[the study of adsorption in HSE06+D4 (starting from r2SCAN's structures)] B2CaRh3 (space group P6/mmm), (20-21) surface: adsorption energy of CO by HSE06+D4 = -2.18 eV
[the study of adsorption in HSE06+D4 (starting from r2SCAN+rVV10's structures)] HgMg3Te4 (space group P-43m), (100) surface: adsorption energy of CO by HSE06+D4 = -0.41 eV
[the study of adsorption in HSE06+D4 (starting from r2SCAN's structures)] Ir2NaSi2 (space group I4/mmm), (100) surface: adsorption energy of CO by HSE06+D4 = -2.555 eV
[the study of adsorption in HSE06+D4 (starting from r2SCAN+rVV10's structures)] CuC2N3 (copper(I) dicyanamide) (space group Cmcm), (110) surface: adsorption energy of CO by HSE06+D4 = -0.29 eV
[the study of adsorption in HSE06+D4 (starting from r2SCAN's structures)] N2Zr3 (space group R-3c), (01-12) surface, slab: large: adsorption energy of CO by HSE06+D4 = -2.456 eV
[the study of adsorption in HSE06+D4 (starting from r2SCAN+rVV10's structures)] AgTa2Te4 (space group Pm), (10-1) surface (remark: on one of two sides that nearly tie): adsorption energy of CO by HSE06+D4 = -1.40 eV
[the study of adsorption in HSE06+D4 (starting from r2SCAN's structures)] double perovskite Ba2CaMoO6, (110) surface, slab: large: adsorption energy of CO by HSE06+D4 = -0.38 eV
[the study of adsorption in HSE06+D4 (starting from r2SCAN's structures)] Ge2O6Sn (space group C2/c), (110) surface, slab: large: adsorption energy of CO by HSE06+D4 = -1.32 eV